Computed values

C4H6N2O4 in P-1, at 1 GPa by r²SCAN+D3(BJ)-ATM (remark: doubtful) => hole mass (harmonic mean over directions) 3.212 m_e
B2 BaSe by GLLB-SC => hole mass (harmonic mean over directions) 0.430 m_e
C7H8P2O2 in No. 2 by rVV10 => hole mass (harmonic mean over directions) 0.769 m_e
PuK2Cl6 in No. 12 by PBEsol+U+D4 (remark: doubtful) => hole mass (harmonic mean over directions) 2.059 m_e